Calculated properties

compound & symmetry & case & functional & remark & result & experiment \\
\hline
Pt3Zn3Ge2 & Pm & - & DFT-PBE & - & mean density of states in a window of roughly ±0.2 eV centred on E_F 0.316 states/eV per atom & - \\
HfZrNbS6 & P3m1 & - & DFT (LDA) & - & mean density of states in a window of roughly ±0.2 eV centred on E_F 0.295 states/eV per atom & - \\
SrZn2 & Fd-3m & - & DFT-PBEsol & - & mean density of states in a window of roughly ±0.2 eV centred on E_F 0.700 states/eV per atom & - \\
gamma-CuTi-type TiAg & - & [100] axis strained uniaxially by +1.5% & DFT-PBE & - & mean density of states in a window of roughly ±0.2 eV centred on E_F 0.424 states/eV per atom; average Fermi velocity 4.319 10⁵ m/s & - \\
MnRuGa2 & P4/mmm & - & BLYP & - & mean density of states in a window of roughly ±0.2 eV centred on E_F 0.550 states/eV per atom; average Fermi velocity 3.915 10⁵ m/s; DOS spin polarization near E_F -36.28 %; largest atomic spin magnetic moment 2.518 μ_B & - \\
HfTi2N3 & I4/mmm & - & DFT-r2SCAN & - & mean density of states in a window of roughly ±0.2 eV centred on E_F 0.358 states/eV per atom & - \\
HfSiCSn & P3m1 & - & rev-vdW-DF2 & - & mean density of states in a window of roughly ±0.2 eV centred on E_F 0.574 states/eV per atom; average Fermi velocity 2.866 10⁵ m/s & - \\
MnNiSb & F-43m & lattice fixed to that of MnPtSb & revPBE & - & mean density of states in a window of roughly ±0.2 eV centred on E_F 0.393 states/eV per atom; average Fermi velocity 5.992 10⁵ m/s; DOS spin polarization near E_F 46.71 %; largest atomic spin magnetic moment 3.905 μ_B & unstrained MnNiSb (half-Heusler, F-43m): ordered moment 3.85 μB (for Mn, spin moment only, XMCD sum rules) \\
Zr3CN2 & Immm & [001] axis strained uniaxially by +2% & DFT-PBEsol & - & mean density of states in a window of roughly ±0.2 eV centred on E_F 0.285 states/eV per atom; elastic strain energy 5.920 meV/atom; stress along the uniaxial loading direction (positive for tension) 7.819 GPa & - \\
HgTiNSb & P3m1 & - & DFT-PBEsol & doubtful & mean density of states in a window of roughly ±0.2 eV centred on E_F 0.145 states/eV per atom & - \\
magnesium silicon nitride & P-6m2 & - & r2SCAN+D3(BJ) & - & mean density of states in a window of roughly ±0.2 eV centred on E_F 0.508 states/eV per atom; average Fermi velocity 2.036 10⁵ m/s & - \\
TaMnRuAl & F-43m & - & DFT-PBE & - & mean density of states in a window of roughly ±0.2 eV centred on E_F 0.836 states/eV per atom; average Fermi velocity 2.103 10⁵ m/s; DOS spin polarization near E_F -89.23 %; largest atomic spin magnetic moment 0.963 μ_B & - \\
hcp Fe & P63/mmc & +2.25% shear strain between [1-100] and [11-20] & DFT-PBE & - & mean density of states in a window of roughly ±0.2 eV centred on E_F 1.138 states/eV per atom; average Fermi velocity 3.909 10⁵ m/s; elastic strain energy 2.979 meV/atom; shear component of the stress tensor 4.103 GPa & - \\
MgSc7 & P-6m2 & under biaxial strain of -2.4% in the (0001) plane & DFT (LDA) & - & mean density of states in a window of roughly ±0.2 eV centred on E_F 1.901 states/eV per atom; elastic strain energy 9.937 meV/atom; average in-plane stress (tensile positive) -2.968 GPa & - \\
NbS2 & - & sheet, -3% biaxial strain in its plane & DFT-r2SCAN & - & mean density of states in a window of roughly ±0.2 eV centred on E_F 0.568 states/eV per atom & - \\
NiBe & Pm-3m & - & DFT-PBE & - & mean density of states in a window of roughly ±0.2 eV centred on E_F 0.483 states/eV per atom; average Fermi velocity 4.176 10⁵ m/s & - \\